Simulation summary

Task: estimate the transition-state theory on optB88-vdW//r2SCAN+rVV10 result for ethanethiol adsorbed on bare Cu(111) (0.88 nm² cell) (remark: not checked against measurements).
Answer: activation energy of non-dissociative desorption at 250 °C (Arrhenius) 0.69 eV, lg(k_des/s⁻¹), molecular desorption, T = 150 °C 8.1, lg(k_des/s⁻¹), molecular desorption, T = 250 °C 9.7, lg(k_des/s⁻¹), molecular desorption, T = 350 °C 10.7 and lg(k_des/s⁻¹), molecular desorption, T = 450 °C 11.5

Q: What does DFT (PBEsol) give for Co/Ru(0001) (single adatom, 1.5% biaxial tensile strain) (remark: not checked against measurements)?
A: The activation energy for adatom hopping along the easiest direction is 0.352 eV.

Q: What does r2SCAN+rVV10 give for atomic F adsorbed on hydroxylated wurtzite ZnO(0001), with 5.6 bridging OH per nm² (θ = 0.92 nm⁻²) (remark: a self-trapped state could be lower; the gap nearly closes, so it's sensitive to the cell and method; the slab has an unscreened polarization field)?
A: The E_c^nl contribution to E_ads is -0.08 eV, the ΔZPE of adsorption is 0.04 eV and the highest adsorbate harmonic frequency is 296 cm^-1.

Q: What does r2SCAN ΔSCF on r2SCAN+rVV10 geometries give for a W atom (bonded to 6 Cl) of gaseous tungsten hexachloride (WCl6) (isolated, in vacuum) (remark: its lab check passed, but lacked some of these elements; its calibration, in a metal, may not carry over; functionals disagree widely; less sure for a transition metal in a compound)?
A: The E_B(W 4f7/2) (E_vac = 0, calibrated to one experimental line) is 43.17 eV.